Computed values

Pd5InAl2 [I4/mmm]
functional: DFT (r2SCAN)
imaginary part of the interband dielectric function at 3 eV: 8.8
imaginary part of the interband dielectric function at 5 eV: 5.7